{"formula": "rhombohedral NaTbS₂", "sg": "R3̄m, rhombohedral", "xc": "r2SCAN meta-GGA", "conduction-band effective mass [m_e]": 0.54}
{"formula": "rhombohedral RbU(BO₃)₂", "sg": "R3̄, rhombohedral", "xc": "r2SCAN+U", "conduction-band density-of-states effective mass [m_e]": 2.5, "N_C (300 K) [cm^-3]": 9.8e+19, "energy distance to the next-lowest conduction band with the same spin orientation [eV]": 0.13, "valence band DOS mass [m_e]": 35, "effective density of states for holes at T = 300 K [cm^-3]": 5.3e+21, "E(VB) − E(VB−1) in the spin channel of the valence-band maximum [eV]": 0.53}
{"formula": "triclinic C₁₀H₁₂AgF₃N₂O₂", "sg": "P1̄, triclinic", "xc": "r2SCAN+rVV10", "single-crystal elastic constant C44 [GPa]": 9.0, "single-crystal elastic constant C55 [GPa]": 4.0, "single-crystal elastic constant C66 [GPa]": 14.0, "single-crystal elastic constant C14 [GPa]": 1.0, "single-crystal elastic constant C15 [GPa]": 0.6, "single-crystal elastic constant C16 [GPa]": -3.7}
{"formula": "tetragonal Li₅Au₂Tl", "sg": "I4/mmm, tetragonal", "xc": "r2SCAN meta-GGA", "width of the photon-energy range with hyperbolic dispersion [eV]": 0.00, "average interband dielectric loss factor ε″ over the 800–2500 nm band": 41}
{"formula": "rhombohedral Rb₃NaCe₃S₈", "sg": "R3̄m, rhombohedral", "xc": "r2SCAN+rVV10", "cell volume per atom [A^3/atom]": 29.4}
{"formula": "orthorhombic MoCo₂B₄", "sg": "Immm, orthorhombic", "xc": "r2SCAN meta-GGA", "DOS at E_F [per eV per atom]": 0.26}
{"formula": "cubic Fr₂KScI₆", "sg": "Fm3̄m, cubic", "xc": "r2SCAN+rVV10", "EFG V_zz (Fr) [×10²¹ V/m²]": 0.00, "EFG V_zz (K) [×10²¹ V/m²]": 0.00, "EFG V_zz (Sc) [×10²¹ V/m²]": 0.00, "EFG V_zz (I) [×10²¹ V/m²]": 17.3, "(V_xx − V_yy)/V_zz at the I site": 0.00, "unsigned quadrupole coupling constant (QCC) of I [MHz]": 288}
{"formula": "monoclinic CaNb₂F₁₂", "sg": "C2, monoclinic", "xc": "r2SCAN+rVV10", "average QTAIM charge of Ca [e]": 1.72, "average QTAIM charge of Nb [e]": 3.16, "average QTAIM charge of F [e]": -0.67}
{"formula": "monoclinic CH₁₀Cl₃MnNO₂", "sg": "P2₁/c, monoclinic", "xc": "r2SCAN+U+rVV10 shifted to the HSE06 gap", "static refractive index n(0)": 1.63, "high-frequency dielectric constant": 2.67, "RI at 589 nm": 1.65, "static electronic birefringence": 0.056, "birefringence Δn at 589 nm": 0.060, "reciprocal dispersive power": 51}
{"formula": "triclinic Bi₂AuF₁₂", "sg": "P1̄, triclinic", "xc": "r2SCAN+rVV10", "conduction-band effective mass [m_e]": 0.99}
{"formula": "triclinic Cu₆OF₁₁", "sg": "P1, triclinic", "xc": "r2SCAN meta-GGA", "formation energy from the elements [eV atom⁻¹]": -1.68}
{"formula": "tetragonal CoRh₄CuGa₂", "sg": "P4/mmm, tetragonal", "xc": "r2SCAN meta-GGA", "ρλ along the worst axis [×10⁻¹⁶ Ω m²]": 17.9, "transport spin polarisation [%]": 53}